{"formula": "Sr3Ag11", "sg": "Immm, No. 71", "xc": "r2SCAN", "unscreened plasma energy of free electrons [eV]": 4.91, "least unscreened plasma energy over polarisations [eV]": 4.64, "lowest plasmon [eV]": 7.50, "plasmonic quality −ε1/ε2 at 633 nm": 1.5, "sunlight absorbed by an opaque piece [%]": 25, "daylight through a 10 nm film [%]": 42}
{"formula": "312 MAX phase Ti3GeC2", "xc": "r2SCAN", "unscreened plasma energy of free electrons [eV]": 4.21, "least unscreened plasma energy over polarisations [eV]": 3.82, "lowest plasmon [eV]": 18.11, "sunlight absorbed by an opaque piece [%]": 46, "daylight through a 10 nm film [%]": 24, "width of hyperbolic range [eV]": 0.00}
{"formula": "Ni2AsSe2", "sg": "P6_3/mmc, No. 194", "xc": "r2SCAN+rVV10", "unscreened plasma energy of free electrons [eV]": 3.39, "least unscreened plasma energy over polarisations [eV]": 2.85, "lowest plasmon [eV]": 20.77, "sunlight absorbed by an opaque piece [%]": 41, "daylight through a 10 nm film [%]": 18, "width of hyperbolic range [eV]": 0.00}
{"formula": "Hf6Al7", "sg": "R-3m, No. 166", "xc": "r2SCAN", "unscreened plasma energy of free electrons [eV]": 2.30, "least unscreened plasma energy over polarisations [eV]": 2.19, "lowest plasmon [eV]": 17.17, "plasmonic quality −ε1/ε2 at 633 nm": 0.09, "sunlight absorbed by an opaque piece [%]": 40, "daylight through a 10 nm film [%]": 18}
{"formula": "CaZn4Ga3", "sg": "P4/mmm", "xc": "r2SCAN", "unscreened plasma energy of free electrons [eV]": 6.10, "least unscreened plasma energy over polarisations [eV]": 5.29, "lowest plasmon [eV]": 12.90, "plasmonic quality −ε1/ε2 at 633 nm": 0.04, "sunlight absorbed by an opaque piece [%]": 34, "daylight through a 10 nm film [%]": 26}
{"formula": "ScRh4Ge6", "sg": "I-42m, No. 121", "xc": "r2SCAN", "unscreened plasma energy of free electrons [eV]": 2.77, "least unscreened plasma energy over polarisations [eV]": 2.17, "lowest plasmon [eV]": 18.91, "sunlight absorbed by an opaque piece [%]": 52, "daylight through a 10 nm film [%]": 21, "width of hyperbolic range [eV]": 0.00}
{"formula": "WRhPt2", "sg": "I-4m2, No. 119", "xc": "r2SCAN", "unscreened plasma energy of free electrons [eV]": 5.29, "least unscreened plasma energy over polarisations [eV]": 5.24, "sunlight absorbed by an opaque piece [%]": 37, "daylight through a 10 nm film [%]": 8, "width of hyperbolic range [eV]": 0.00, "mean interband ε2 from 800 to 2500 nm": 38}
{"formula": "Zr2RuAl3", "sg": "P6_3/mmc, No. 194", "xc": "r2SCAN", "unscreened plasma energy of free electrons [eV]": 2.93, "least unscreened plasma energy over polarisations [eV]": 2.14, "lowest plasmon [eV]": 17.67, "sunlight absorbed by an opaque piece [%]": 43, "daylight through a 10 nm film [%]": 22, "width of hyperbolic range [eV]": 0.00}
{"formula": "HfZrCuZn", "sg": "F-43m", "xc": "r2SCAN", "unscreened plasma energy of free electrons [eV]": 3.32, "lowest plasmon [eV]": 14.95, "sunlight absorbed by an opaque piece [%]": 47, "daylight through a 10 nm film [%]": 26, "mean interband ε2 from 800 to 2500 nm": 26}
{"formula": "Ba3Al2Sn2", "sg": "Immm, No. 71", "xc": "r2SCAN", "unscreened plasma energy of free electrons [eV]": 1.93, "least unscreened plasma energy over polarisations [eV]": 0.63, "lowest plasmon [eV]": 10.20, "interband onset [eV]": 0.31, "sunlight absorbed by an opaque piece [%]": 59, "daylight through a 10 nm film [%]": 30}
{"formula": "TiRhZn2", "sg": "F-43m, No. 216", "xc": "r2SCAN", "unscreened plasma energy of free electrons [eV]": 4.10, "lowest plasmon [eV]": 14.31, "sunlight absorbed by an opaque piece [%]": 45, "daylight through a 10 nm film [%]": 19, "mean interband ε2 from 800 to 2500 nm": 18}
{"formula": "AuZn6Ga2", "sg": "Immm, No. 71", "xc": "r2SCAN", "unscreened plasma energy of free electrons [eV]": 7.34, "least unscreened plasma energy over polarisations [eV]": 7.00, "lowest plasmon [eV]": 11.73, "plasmonic quality −ε1/ε2 at 633 nm": 1.1, "sunlight absorbed by an opaque piece [%]": 21, "daylight through a 10 nm film [%]": 24}
{"formula": "Sc4Ir2ZnGa", "sg": "R-3m, No. 166", "xc": "r2SCAN", "unscreened plasma energy of free electrons [eV]": 4.14, "lowest plasmon [eV]": 13.75, "plasmonic quality −ε1/ε2 at 633 nm": 0.08, "sunlight absorbed by an opaque piece [%]": 47, "daylight through a 10 nm film [%]": 47, "width of hyperbolic range [eV]": 0.00}
{"formula": "PrNiZn", "sg": "P-62m, No. 189", "xc": "r2SCAN", "unscreened plasma energy of free electrons [eV]": 3.65, "least unscreened plasma energy over polarisations [eV]": 3.14, "lowest plasmon [eV]": 12.64, "plasmonic quality −ε1/ε2 at 633 nm": 0.00, "sunlight absorbed by an opaque piece [%]": 36, "daylight through a 10 nm film [%]": 20}
{"formula": "Sc6AsP5", "sg": "C2/m", "xc": "r2SCAN", "unscreened plasma energy of free electrons [eV]": 2.69, "lowest plasmon [eV]": 0.64, "width of clear window above plasmon [eV]": 0.25, "sunlight absorbed by an opaque piece [%]": 58, "daylight through a 10 nm film [%]": 32, "width of hyperbolic range [eV]": 0.00}
{"formula": "Ca3Mg7In4", "sg": "C2/m, No. 12", "xc": "r2SCAN", "unscreened plasma energy of free electrons [eV]": 3.66, "least unscreened plasma energy over polarisations [eV]": 3.24, "lowest plasmon [eV]": 11.04, "plasmonic quality −ε1/ε2 at 633 nm": 0.46, "sunlight absorbed by an opaque piece [%]": 33, "daylight through a 10 nm film [%]": 23}
{"formula": "SrCu2Ga", "sg": "Pmmn, No. 59", "xc": "r2SCAN", "unscreened plasma energy of free electrons [eV]": 4.70, "least unscreened plasma energy over polarisations [eV]": 1.93, "lowest plasmon [eV]": 3.27, "width of clear window above plasmon [eV]": 0.00, "plasmonic quality −ε1/ε2 at 633 nm": 0.88, "sunlight absorbed by an opaque piece [%]": 33}
{"formula": "Ba2NiTaO6", "sg": "Fm-3m", "xc": "r2SCAN+U", "unscreened plasma energy of free electrons [eV]": 2.62, "lowest plasmon [eV]": 1.77, "width of clear window above plasmon [eV]": 2.34, "sunlight absorbed by an opaque piece [%]": 70, "daylight through a 10 nm film [%]": 94, "mean interband ε2 from 800 to 2500 nm": 6.0}
{"formula": "Sr2Pd5Ga4", "sg": "Fmmm, No. 69", "xc": "r2SCAN", "unscreened plasma energy of free electrons [eV]": 3.46, "least unscreened plasma energy over polarisations [eV]": 2.66, "lowest plasmon [eV]": 12.15, "plasmonic quality −ε1/ε2 at 633 nm": 0.63, "sunlight absorbed by an opaque piece [%]": 38, "daylight through a 10 nm film [%]": 41}
{"formula": "LaMgAu2Al2", "sg": "P-3m1, No. 164", "xc": "r2SCAN", "unscreened plasma energy of free electrons [eV]": 4.76, "least unscreened plasma energy over polarisations [eV]": 3.26, "lowest plasmon [eV]": 12.73, "plasmonic quality −ε1/ε2 at 633 nm": 0.07, "sunlight absorbed by an opaque piece [%]": 41, "daylight through a 10 nm film [%]": 29}
{"formula": "CaPd5In7", "sg": "Imm2, No. 44", "xc": "r2SCAN", "unscreened plasma energy of free electrons [eV]": 3.83, "least unscreened plasma energy over polarisations [eV]": 3.37, "lowest plasmon [eV]": 11.66, "plasmonic quality −ε1/ε2 at 633 nm": 0.66, "sunlight absorbed by an opaque piece [%]": 34, "daylight through a 10 nm film [%]": 31}
{"formula": "Zr3NiIr2Zn2Al", "sg": "Amm2, No. 38", "xc": "r2SCAN", "unscreened plasma energy of free electrons [eV]": 3.65, "least unscreened plasma energy over polarisations [eV]": 2.57, "lowest plasmon [eV]": 16.30, "sunlight absorbed by an opaque piece [%]": 40, "daylight through a 10 nm film [%]": 18, "width of hyperbolic range [eV]": 0.00}
{"formula": "RbCd2F6", "sg": "P-31m, No. 162", "xc": "r2SCAN", "unscreened plasma energy of free electrons [eV]": 0.32, "least unscreened plasma energy over polarisations [eV]": 0.09, "lowest plasmon [eV]": 0.75, "width of clear window above plasmon [eV]": 0.30, "sunlight absorbed by an opaque piece [%]": 77, "daylight through a 10 nm film [%]": 90}
{"formula": "RhSi4As4", "sg": "P1, No. 1", "xc": "r2SCAN", "unscreened plasma energy of free electrons [eV]": 3.05, "least unscreened plasma energy over polarisations [eV]": 2.62, "lowest plasmon [eV]": 18.69, "sunlight absorbed by an opaque piece [%]": 60, "daylight through a 10 nm film [%]": 38, "width of hyperbolic range [eV]": 0.00}